{"compound": "Bi₆WO₁₂", "space_group": "#148", "system": "temperature: 900, bands: hse06, carriers: electrons, doping: 19", "method": "r²SCAN's bands fitted to HSE06's (with spin-orbit coupling)", "energy gap Eg of the band structure used, at the HSE06+SOC level [eV]": 2.83}
{"compound": "YZr₃S₆", "space_group": "#12", "method": "r²SCAN+rVV10", "shear modulus of elasticity [GPa]": 46, "Young's modulus [GPa]": 113}